Relaxed structures from a DFT study of interstitial O near the interface of monoclinic HfO2(001) on amorphous SiO2

They can include metastable forms and reference structures, such as a clean host or a free molecule. Learned potentials proposed many of the starting structures, and made any amorphous part.

A periodic cell (Hf50O179Si39), relaxed in r2SCAN:
268
Lattice="11.4649 0 0 0.1224 11.5557 0 0 0 26.6217" pbc="T T T"
O 10.693 1.741 0.083
O 0.544 4.052 0.08
O 2.751 8.605 0.1
O 8.114 8.676 0.094
O 1.188 6.691 0.211
O 3.58 11.231 0.157
O 6.049 4.195 0.286
O 2.687 2.176 0.371
O 9.641 5.304 0.506
O 7.495 0.316 0.578
O 5.433 7.08 0.747
O 0.591 9.359 0.682
Hf 5.731 11.402 0.692
Hf 3.498 6.797 0.859
Hf 10.006 9.115 1.095
Hf 7.681 4.521 1.196
Hf 0.843 2.244 1.298
Hf 9.159 0.846 1.375
Hf 4.678 3.184 1.357
Hf 0.12 5.591 1.571
Hf 2.42 10.053 1.569
O 8.326 2.737 1.743
O 3.548 4.896 1.716
Hf 6.825 7.994 1.68
O 1.246 0.323 1.839
O 5.932 9.77 1.93
O 10.56 7.341 1.953
O 5.47 1.458 2.344
O 7.737 6.171 2.44
O 10.142 10.733 2.409
O 0.892 3.8 2.574
O 3.309 8.354 2.58
O 10.812 1.755 2.759
O 6.278 4.026 2.797
O 1.638 6.286 2.841
O 8.61 8.707 2.767
O 3.875 10.954 2.829
O 8.139 0.583 3.248
O 3.472 2.828 3.17
O 10.313 5.133 3.24
O 1.264 9.744 3.326
O 5.907 7.589 3.496
Hf 0.239 0.014 3.68
Hf 7.134 2.307 3.671
Hf 2.61 4.637 3.687
Hf 9.488 6.979 3.718
Hf 4.846 9.36 3.77
Hf 3.972 1.058 4.028
Hf 1.783 7.937 4.143
Hf 8.654 10.342 4.119
Hf 10.848 3.373 4.165
Hf 6.313 5.695 4.17
O 1.947 0.793 4.442
O 8.843 3.046 4.497
O 4.319 5.388 4.468
O 11.219 7.586 4.547
O 6.659 10.042 4.489
O 5.868 1.333 5.02
O 1.309 3.652 5.109
O 8.216 5.938 5.11
O 10.543 10.566 5.056
O 3.66 8.258 5.174
O 11.157 1.483 5.353
O 6.594 3.797 5.378
O 2.067 6.09 5.425
O 8.946 8.397 5.394
O 4.381 10.737 5.378
O 3.599 2.075 5.894
O 1.367 8.962 5.947
O 8.276 11.337 5.933
O 10.49 4.391 5.969
O 5.955 6.6 6.051
Hf 1.597 1.751 6.3
Hf 8.472 4.064 6.349
Hf 10.848 8.628 6.349
Hf 6.278 10.968 6.32
Hf 3.928 6.365 6.387
Hf 9.912 0.429 6.72
Hf 5.318 2.762 6.717
Hf 0.775 5.07 6.792
Hf 7.7 7.354 6.793
Hf 3.108 9.659 6.758
O 8.971 2.249 7.135
O 4.37 4.544 7.148
O 6.718 9.133 7.115
O 2.143 11.456 7.053
O 11.31 6.859 7.231
O 6.208 1.062 7.659
O 1.656 3.362 7.72
O 10.883 10.283 7.651
O 8.574 5.659 7.77
O 4.007 7.958 7.779
O 0.101 1.298 7.96
O 7.014 3.635 7.995
O 9.352 8.198 8.044
O 4.784 10.523 7.952
O 2.444 5.924 8.05
O 8.824 0.087 8.526
O 4.272 2.435 8.54
O 2.014 9.308 8.526
O 11.156 4.714 8.629
O 6.665 7.038 8.691
Hf 7.912 1.881 8.908
Hf 1.089 11.12 8.888
Hf 3.322 4.215 8.985
Hf 5.667 8.811 8.958
Hf 10.232 6.52 9.076
Hf 4.702 0.606 9.293
Hf 0.163 2.901 9.381
Hf 7.1 5.211 9.441
Hf 9.382 9.837 9.364
Hf 2.497 7.56 9.466
O 2.708 0.254 9.679
O 7.395 9.536 9.736
O 9.638 2.444 9.871
O 5.095 4.893 9.869
O 0.53 7.108 9.926
O 11.262 10.129 10.211
O 6.592 0.841 10.255
O 2.026 3.178 10.31
O 8.965 5.385 10.406
O 4.433 7.735 10.405
O 7.332 3.295 10.538
O 5.138 10.233 10.527
O 0.46 0.995 10.553
O 2.831 5.604 10.649
O 9.692 7.92 10.738
O 4.318 1.624 11.077
O 2.113 8.843 11.123
O 8.97 10.958 11.143
O 11.254 3.872 11.267
Hf 2.313 1.208 11.538
O 6.716 6.114 11.528
Hf 9.215 3.627 11.595
Hf 4.711 5.918 11.644
Hf 7.063 10.457 11.613
Hf 0.118 8.25 11.722
Hf 6.134 2.193 11.799
Hf 10.754 11.534 11.839
Hf 3.858 9.466 11.915
Hf 1.556 4.592 12.044
Hf 8.418 7.026 12.38
O 7.532 8.756 12.381
O 3.036 11.148 12.366
O 5.009 3.849 12.498
O 1.467 6.877 12.583
O 11.003 9.834 12.719
O 9.644 1.659 12.797
O 7.214 0.667 12.883
O 2.537 2.886 12.85
O 4.013 7.712 13.019
O 0.702 0.659 13.147
O 7.61 3.073 13.052
O 9.357 4.934 13.096
O 5.468 10.497 13.097
O 10.49 7.068 13.181
O 3.29 5.391 13.287
Si 3.995 3.088 13.546
O 4.776 1.583 13.61
Si 8.255 1.706 13.649
Si 2.719 6.884 13.606
O 0.481 4.779 13.672
Si 10.589 5.58 13.949
Si 5.034 0.037 14.25
O 1.603 9.824 14.269
O 8.086 6.924 14.362
Si 0.841 11.294 14.468
O 3.87 3.492 15.059
O 2.299 7.404 15.084
O 3.936 11.005 15.092
O 10.794 11.041 15.055
O 8.212 1.677 15.272
O 6.141 0.249 15.394
O 10.395 5.378 15.548
Si 1.597 8.798 15.541
O 8.94 9.14 15.527
O 1.538 0.422 15.71
Si 8.232 7.679 15.761
O 11.505 8.639 15.929
Si 10.339 9.784 15.988
Si 6.897 1.393 16.232
Si 2.906 11.12 16.315
O 6.009 2.753 16.418
O 6.768 7.835 16.408
Si 4.612 3.592 16.476
O 4.774 5.178 16.727
O 2.418 9.604 16.699
O 9.061 6.945 16.979
Si 10.264 5.874 17.079
O 3.553 2.991 17.526
O 10.229 10.322 17.491
O 3.437 0.331 17.566
O 0.186 6.562 17.551
O 7.219 0.793 17.697
O 4.574 7.718 17.653
Si 6.09 8.319 17.775
O 6.346 9.904 17.837
Si 4.215 6.149 17.904
O 2.642 5.972 18.13
O 10.003 4.726 18.238
Si 3.096 1.704 18.369
O 1.515 1.722 18.67
Si 7.048 11.082 18.697
Si 1.222 6.373 18.769
Si 10.075 10.585 19.063
O 5.024 5.639 19.208
O 6.657 7.708 19.184
O 10.756 0.378 19.428
O 8.478 10.692 19.369
O 1.368 7.737 19.6
O 3.995 1.743 19.694
Si 10.71 4.398 19.695
O 0.649 5.208 19.736
Si 0.397 1.481 19.823
O 5.949 11.372 19.841
O 10.762 9.38 19.906
O 11.025 2.845 19.96
Si 6.149 6.434 20.041
O 7.4 5.478 20.346
O 1.823 10.159 20.404
Si 0.755 8.931 20.474
Si 4.833 0.773 20.669
O 9.794 4.839 20.962
O 1.206 1.032 21.175
O 5.856 1.669 21.524
O 5.419 6.805 21.453
Si 2.208 11.257 21.55
O 3.816 11.536 21.529
Si 8.32 4.981 21.576
O 5.18 4.162 21.888
O 0.608 8.484 22.027
O 7.712 3.566 22.143
Si 6.202 2.99 22.356
Si 4.953 5.652 22.491
O 8.274 6.109 22.765
O 3.452 5.765 23.015
O 1.742 10.63 22.979
Si 0.799 9.344 23.389
O 5.893 5.746 23.808
O 5.963 2.53 23.898
O 10.816 9.837 23.895
Si 7.301 6.455 24.03
O 10.134 0.686 24.352
O 1.515 4.98 24.392
O 7.098 8.011 24.354
O 0.434 2.617 24.477
Si 3.11 5.188 24.501
O 8.318 10.272 24.476
O 3.542 1.254 24.568
O 1.425 8.476 24.59
O 10.366 4.661 24.68
O 3.869 3.78 24.833
Si 9.822 10.725 24.786
Si 4.696 2.393 24.874
O 10.182 7.192 25.047
Si 0.379 4.112 25.069
Si 11.315 1.325 25.22
O 7.983 5.715 25.333
Si 7.351 9.286 25.329
O 1.194 0.467 25.609
Si 9.586 5.74 25.573
O 3.534 6.187 25.641
O 6.052 10.081 25.815
Si 2.755 0.871 25.94
O 10.766 8.111 25.974
Si 1.165 8.22 26.19
O 5.175 1.85 26.352
O 9.961 10.772 26.415

A periodic cell (Hf50O179Si39), relaxed in r2SCAN:
268
Lattice="11.4649 0 0 0.1224 11.5557 0 0 0 26.6217" pbc="T T T"
O 10.467 1.9 0.131
O 0.525 4.147 0.076
O 2.844 8.712 0.095
O 7.878 8.939 0.115
O 3.398 11.399 0.126
O 1.159 6.797 0.236
O 6.183 4.254 0.335
O 2.762 2.372 0.544
O 9.621 5.38 0.508
O 0.563 9.384 0.551
O 7.405 0.283 0.766
O 5.421 7.075 0.783
Hf 5.591 11.515 0.882
Hf 3.512 6.849 0.956
Hf 9.965 9.09 1.004
Hf 0.764 2.295 1.241
Hf 7.787 4.546 1.282
Hf 9.102 0.841 1.443
Hf 4.738 3.299 1.42
Hf 0.117 5.644 1.603
Hf 2.386 10.166 1.558
Hf 6.814 8.027 1.683
O 1.168 0.373 1.795
O 3.599 4.97 1.767
O 8.303 2.738 1.85
O 5.858 9.751 1.934
O 10.614 7.413 2.019
O 5.483 1.551 2.433
O 10.126 10.746 2.433
O 7.75 6.224 2.486
O 0.904 3.836 2.565
O 3.281 8.428 2.577
O 8.602 8.727 2.736
O 3.915 11.06 2.732
O 10.807 1.809 2.766
O 1.668 6.335 2.832
O 6.295 4.087 2.852
O 10.304 5.163 3.235
O 3.542 2.922 3.259
O 1.261 9.806 3.305
O 8.163 0.627 3.359
O 5.89 7.627 3.524
Hf 0.202 0.062 3.678
Hf 7.142 2.356 3.731
Hf 2.607 4.678 3.718
Hf 9.483 7.026 3.725
Hf 4.836 9.392 3.759
Hf 3.971 1.121 4.06
Hf 1.77 7.988 4.144
Hf 8.665 10.349 4.125
Hf 10.858 3.408 4.174
Hf 6.315 5.742 4.199
O 1.94 0.838 4.416
O 8.86 3.102 4.528
O 4.318 5.439 4.49
O 6.65 10.084 4.471
O 11.225 7.602 4.573
O 5.867 1.354 5.072
O 1.31 3.678 5.12
O 8.222 5.971 5.141
O 10.551 10.591 5.071
O 3.648 8.282 5.172
O 4.358 10.767 5.346
O 11.149 1.511 5.355
O 6.602 3.816 5.41
O 2.058 6.118 5.427
O 8.945 8.427 5.384
O 3.594 2.082 5.932
O 1.361 9.004 5.941
O 10.5 4.426 5.983
O 8.279 11.313 5.97
O 5.955 6.616 6.083
Hf 1.59 1.768 6.303
Hf 6.274 10.989 6.313
Hf 8.484 4.09 6.373
Hf 3.925 6.384 6.393
Hf 10.849 8.649 6.356
Hf 9.908 0.445 6.73
Hf 5.327 2.776 6.743
Hf 0.78 5.093 6.805
Hf 7.706 7.373 6.807
Hf 3.109 9.683 6.754
O 2.135 11.472 7.046
O 8.969 2.263 7.141
O 4.365 4.556 7.15
O 6.703 9.139 7.1
O 11.32 6.885 7.247
O 6.218 1.069 7.681
O 1.656 3.376 7.726
O 10.886 10.298 7.664
O 8.583 5.675 7.797
O 4.006 7.98 7.779
O 4.781 10.544 7.934
O 0.104 1.312 7.963
O 7.017 3.648 8.015
O 9.352 8.217 8.033
O 2.449 5.94 8.051
O 8.845 0.11 8.544
O 2.013 9.321 8.52
O 4.285 2.448 8.56
O 11.161 4.728 8.642
O 6.675 7.053 8.705
Hf 7.915 1.889 8.919
Hf 5.669 8.822 8.947
Hf 1.092 11.132 8.889
Hf 3.325 4.224 8.985
Hf 10.236 6.537 9.08
Hf 4.713 0.611 9.299
Hf 0.168 2.911 9.386
Hf 9.396 9.847 9.365
Hf 7.104 5.222 9.459
Hf 2.502 7.574 9.463
O 2.714 0.264 9.673
O 7.401 9.561 9.71
O 9.645 2.454 9.875
O 5.097 4.893 9.87
O 0.541 7.114 9.927
O 11.279 10.135 10.221
O 6.603 0.842 10.266
O 2.037 3.178 10.312
O 8.97 5.407 10.44
O 4.439 7.737 10.402
O 5.14 10.235 10.511
O 0.467 1 10.56
O 7.34 3.298 10.556
O 2.835 5.609 10.644
O 9.702 7.943 10.709
O 4.328 1.614 11.089
O 2.124 8.848 11.118
O 8.982 10.957 11.147
O 11.263 3.865 11.27
Hf 2.324 1.196 11.54
O 6.711 6.099 11.515
Hf 9.225 3.614 11.608
Hf 4.71 5.913 11.644
Hf 7.075 10.451 11.598
Hf 0.13 8.263 11.713
Hf 6.145 2.187 11.814
Hf 10.763 11.534 11.848
Hf 3.875 9.454 11.909
Hf 1.577 4.576 12.03
Hf 8.423 7.004 12.337
O 7.536 8.735 12.338
O 3.044 11.133 12.362
O 5.013 3.83 12.517
O 1.474 6.89 12.586
O 10.999 9.832 12.729
O 9.649 1.647 12.817
O 7.22 0.654 12.892
O 2.543 2.867 12.853
O 4.026 7.695 13.009
O 7.616 3.059 13.075
O 9.381 4.908 13.102
O 10.487 7.06 13.131
O 5.488 10.476 13.072
O 0.705 0.633 13.166
O 3.294 5.377 13.277
O 4.778 1.55 13.622
Si 3.999 3.057 13.557
Si 2.73 6.871 13.599
Si 8.257 1.688 13.668
O 0.507 4.774 13.652
Si 10.621 5.585 13.909
Si 5.169 11.552 14.239
O 8.033 6.853 14.3
O 1.611 9.781 14.263
Si 0.856 11.254 14.477
O 3.861 3.451 15.073
O 2.331 7.368 15.088
O 3.956 10.907 15.053
O 10.825 10.991 15.103
O 8.204 1.636 15.293
O 6.141 0.196 15.397
O 8.963 9.042 15.397
O 10.463 5.444 15.506
Si 1.61 8.752 15.534
O 1.587 0.382 15.698
Si 8.192 7.623 15.688
O 11.518 8.562 15.897
Si 10.331 9.684 15.944
Si 6.889 1.332 16.251
O 6.735 7.856 16.327
Si 2.946 11.058 16.289
O 5.996 2.69 16.439
Si 4.601 3.534 16.493
O 4.761 5.118 16.747
O 2.419 9.562 16.698
O 8.977 6.872 16.928
Si 10.229 5.859 17.038
O 3.542 0.264 17.509
O 3.547 2.925 17.548
O 10.1 10.118 17.464
O 0.069 6.6 17.648
O 4.564 7.659 17.632
O 7.195 0.711 17.714
Si 6.086 8.238 17.742
Si 4.164 6.105 17.893
O 6.309 9.821 17.89
O 2.576 5.981 18.047
O 9.998 4.592 18.063
Si 3.121 1.596 18.345
O 1.536 1.5 18.585
Si 7.017 11.008 18.727
Si 1.171 6.266 18.775
Si 10.019 10.395 19.035
O 6.693 7.53 19.087
O 4.909 5.588 19.232
O 10.785 0.139 19.35
O 8.445 10.596 19.392
Si 10.712 4.181 19.486
O 0.668 4.955 19.578
Si 0.388 1.28 19.706
O 3.954 1.637 19.71
O 10.979 2.62 19.708
O 1.299 7.506 19.788
O 10.681 9.169 19.87
O 5.939 11.322 19.884
Si 6.151 6.295 19.982
O 7.353 5.252 20.219
Si 0.642 8.762 20.535
O 1.719 9.98 20.451
Si 4.755 0.656 20.705
O 9.785 4.572 20.741
O 1.152 0.905 21.106
Si 8.334 4.703 21.383
O 5.532 6.718 21.425
Si 2.116 11.126 21.541
O 3.725 11.375 21.505
O 5.677 1.548 21.658
O 7.72 3.303 21.971
O 5.235 4.108 21.998
O 0.412 8.427 22.107
Si 6.207 2.866 22.383
Si 5.093 5.635 22.545
O 8.467 5.78 22.583
O 1.613 10.58 23
O 3.617 5.818 23.122
O 7.615 8.058 23.441
Si 0.636 9.328 23.429
O 6.121 5.785 23.785
Si 7.577 6.441 23.752
O 6.099 2.478 23.963
O 10.679 9.844 23.977
O 10.109 0.756 24.355
O 11.185 3.069 24.446
O 1.754 4.659 24.385
O 6.543 8.49 24.368
O 3.548 1.496 24.634
Si 3.256 5.199 24.583
O 1.256 8.439 24.625
O 8.202 10.527 24.55
O 10.791 5.621 24.782
Si 9.749 10.831 24.832
Si 4.842 2.468 24.963
O 4.204 3.944 24.995
Si 0.353 4.421 25.083
Si 11.06 1.685 25.228
O 8.204 6.14 25.209
Si 7.141 9.647 25.403
O 1.108 1.161 25.68
O 3.43 6.276 25.716
Si 9.71 6.308 25.765
O 5.838 10.441 25.847
Si 2.741 1.172 26.004
O 10.136 7.818 26.039
Si 1.336 8.282 26.221
O 5.219 1.907 26.455
O 9.931 10.834 26.451

A periodic cell (Hf50O179Si39, charge +1, net moment 1 μB), relaxed in r2SCAN:
268
Lattice="11.4649 0 0 0.1224 11.5557 0 0 0 26.6217" pbc="T T T"
O 10.467 1.895 0.131
O 0.531 4.139 0.074
O 2.849 8.705 0.101
O 7.879 8.93 0.113
O 3.397 11.39 0.132
O 1.167 6.792 0.243
O 6.176 4.244 0.335
O 2.768 2.361 0.548
O 9.623 5.371 0.508
O 0.565 9.376 0.557
O 7.407 0.273 0.771
O 5.427 7.057 0.788
Hf 3.516 6.838 0.945
Hf 5.595 11.506 0.868
Hf 9.965 9.082 0.997
Hf 0.766 2.287 1.235
Hf 7.784 4.54 1.273
Hf 9.106 0.833 1.438
Hf 4.731 3.288 1.409
Hf 0.117 5.637 1.596
Hf 2.385 10.157 1.561
Hf 6.813 8.024 1.676
O 1.165 0.363 1.802
O 3.588 4.961 1.77
O 8.298 2.731 1.85
O 5.847 9.741 1.934
O 10.614 7.407 2.023
O 5.477 1.544 2.433
O 10.127 10.739 2.44
O 7.749 6.217 2.485
O 0.9 3.828 2.564
O 3.276 8.416 2.586
O 8.599 8.722 2.734
O 3.907 11.049 2.745
O 10.805 1.803 2.765
O 6.292 4.082 2.85
O 1.655 6.328 2.846
O 10.303 5.156 3.238
O 3.537 2.911 3.264
O 1.262 9.796 3.323
O 8.164 0.62 3.363
O 5.893 7.621 3.529
Hf 0.195 0.05 3.672
Hf 7.137 2.345 3.717
Hf 2.602 4.668 3.71
Hf 9.48 7.017 3.716
Hf 4.83 9.379 3.757
Hf 3.966 1.111 4.053
Hf 1.764 7.977 4.147
Hf 8.661 10.34 4.118
Hf 10.852 3.398 4.163
Hf 6.312 5.733 4.186
O 1.935 0.828 4.422
O 8.853 3.096 4.527
O 4.313 5.436 4.488
O 6.644 10.082 4.471
O 11.219 7.599 4.582
O 5.86 1.34 5.073
O 1.301 3.662 5.122
O 8.215 5.959 5.142
O 10.547 10.574 5.082
O 3.643 8.268 5.183
O 11.139 1.498 5.354
O 6.593 3.803 5.406
O 2.05 6.1 5.435
O 8.932 8.415 5.381
O 4.347 10.746 5.36
O 3.589 2.062 5.942
O 10.492 4.417 5.988
O 1.363 8.974 5.984
O 8.274 11.299 5.976
O 5.951 6.598 6.089
Hf 1.585 1.756 6.291
Hf 6.27 10.981 6.305
Hf 8.475 4.085 6.359
Hf 3.924 6.374 6.378
Hf 10.838 8.642 6.351
Hf 9.901 0.44 6.721
Hf 5.327 2.761 6.728
Hf 0.767 5.08 6.794
Hf 7.7 7.365 6.794
Hf 3.112 9.672 6.761
O 8.962 2.26 7.141
O 4.349 4.538 7.143
O 6.68 9.122 7.098
O 2.116 11.449 7.054
O 11.311 6.873 7.255
O 6.216 1.06 7.683
O 1.649 3.369 7.726
O 10.885 10.293 7.68
O 8.572 5.671 7.801
O 3.994 7.962 7.79
O 4.774 10.536 7.946
O 0.095 1.311 7.962
O 7.006 3.645 8.011
O 9.344 8.218 8.021
O 2.439 5.928 8.055
O 8.848 0.118 8.543
O 4.291 2.438 8.567
O 2.038 9.318 8.607
O 11.161 4.722 8.666
O 6.666 7.05 8.72
Hf 7.909 1.889 8.909
Hf 5.664 8.813 8.94
Hf 1.078 11.132 8.884
Hf 3.321 4.196 8.958
Hf 10.228 6.535 9.071
Hf 4.711 0.603 9.294
Hf 9.387 9.85 9.346
Hf 0.156 2.893 9.376
Hf 7.096 5.213 9.446
Hf 2.481 7.518 9.437
O 2.71 0.262 9.664
O 7.392 9.593 9.683
O 9.637 2.454 9.886
O 5.071 4.901 9.869
O 0.514 7.132 9.947
O 11.28 10.113 10.247
O 6.595 0.847 10.269
O 2.05 3.121 10.298
O 8.962 5.41 10.444
O 4.394 7.73 10.431
O 5.147 10.222 10.519
O 0.461 0.982 10.551
O 7.329 3.303 10.551
O 2.782 5.582 10.649
O 9.642 7.971 10.684
O 4.324 1.581 11.112
O 8.979 10.977 11.131
O 2.1 8.791 11.194
O 11.286 3.792 11.31
Hf 2.322 1.152 11.532
O 6.691 6.081 11.521
Hf 9.223 3.629 11.609
Hf 4.7 5.909 11.641
Hf 7.083 10.484 11.575
Hf 11.481 8.371 11.69
Hf 6.139 2.203 11.809
Hf 10.615 0.04 11.86
Hf 1.631 4.469 11.978
Hf 3.969 9.437 11.957
Hf 8.378 7.024 12.319
O 7.472 8.739 12.302
O 3.009 11.054 12.316
O 4.967 3.821 12.53
O 1.548 7.284 12.624
O 9.639 1.671 12.84
O 10.931 9.905 12.764
O 7.213 0.684 12.89
O 2.532 2.822 12.877
O 7.614 3.093 13.068
O 9.448 4.926 13.088
O 10.447 7.155 13.101
O 4.13 7.697 13.076
O 5.492 10.486 13.077
O 0.711 0.642 13.164
O 3.224 5.441 13.221
O 0.621 5.118 13.52
O 4.771 1.529 13.649
Si 3.994 3.011 13.582
Si 2.788 6.945 13.648
Si 8.24 1.722 13.683
Si 10.636 5.695 13.877
O 8.03 6.852 14.276
O 1.6 9.808 14.286
Si 5.184 11.541 14.273
Si 0.855 11.28 14.497
O 3.836 3.479 15.07
O 2.364 7.401 15.136
O 3.965 10.883 15.059
O 10.838 11.017 15.151
O 8.188 1.672 15.301
O 6.165 0.189 15.412
O 8.975 9.038 15.356
O 10.538 5.457 15.463
Si 1.606 8.783 15.56
O 1.619 0.43 15.68
Si 8.2 7.625 15.669
O 11.514 8.566 15.898
Si 10.324 9.687 15.95
Si 6.882 1.349 16.271
O 6.752 7.861 16.32
Si 2.953 11.087 16.297
O 5.968 2.695 16.422
Si 4.585 3.559 16.495
O 4.755 5.145 16.725
O 2.397 9.607 16.724
O 8.999 6.849 16.876
Si 10.262 5.853 17.006
O 3.573 0.306 17.49
O 10.045 10.075 17.471
O 3.537 2.959 17.555
O 0.084 6.605 17.632
O 4.579 7.683 17.62
O 7.188 0.738 17.732
Si 6.106 8.251 17.738
Si 4.173 6.13 17.885
O 6.342 9.833 17.875
O 10.025 4.578 18.014
O 2.586 6.006 18.043
Si 3.131 1.62 18.35
O 1.548 1.495 18.577
Si 7.019 11.021 18.738
Si 1.176 6.268 18.77
Si 10.01 10.391 19.04
O 6.708 7.539 19.081
O 4.924 5.599 19.211
O 10.801 0.128 19.302
O 8.444 10.625 19.414
Si 10.719 4.171 19.454
O 0.677 4.942 19.549
Si 0.389 1.273 19.689
O 3.964 1.656 19.712
O 10.976 2.61 19.679
O 1.283 7.5 19.792
O 10.672 9.173 19.883
O 5.917 11.312 19.876
Si 6.162 6.3 19.974
O 7.358 5.253 20.208
Si 0.634 8.759 20.541
O 1.716 9.973 20.454
Si 4.75 0.659 20.706
O 9.786 4.571 20.701
O 1.136 0.898 21.095
Si 8.344 4.697 21.365
O 5.536 6.715 21.416
Si 2.107 11.125 21.538
O 3.713 11.386 21.501
O 5.689 1.537 21.657
O 7.728 3.299 21.957
O 5.241 4.099 21.985
O 0.409 8.422 22.114
Si 6.217 2.861 22.373
Si 5.101 5.626 22.533
O 8.486 5.77 22.57
O 1.606 10.582 23.001
O 3.629 5.807 23.118
O 7.628 8.045 23.438
Si 0.637 9.325 23.433
Si 7.591 6.425 23.739
O 6.135 5.77 23.77
O 6.104 2.475 23.956
O 10.682 9.834 23.991
O 10.111 0.749 24.357
O 11.188 3.064 24.445
O 1.762 4.649 24.383
O 6.552 8.473 24.362
O 3.552 1.485 24.633
Si 3.265 5.188 24.576
O 1.263 8.437 24.629
O 8.203 10.521 24.552
O 10.803 5.617 24.784
Si 9.75 10.826 24.833
Si 4.848 2.458 24.955
O 4.207 3.933 25.002
Si 0.361 4.414 25.079
Si 11.061 1.681 25.226
O 8.211 6.122 25.201
Si 7.144 9.633 25.393
O 1.109 1.161 25.69
O 3.436 6.266 25.711
Si 9.714 6.296 25.761
O 5.84 10.424 25.845
Si 2.745 1.164 26.003
O 10.138 7.806 26.045
Si 1.34 8.276 26.222
O 5.224 1.895 26.45
O 9.929 10.831 26.456
